We ran DFT-r2SCAN on NiCo2Si6 (Cmmm, orthorhombic) and found that its average DOS within approximately ±0.4 eV of the Fermi level is 0.252 states/eV per atom.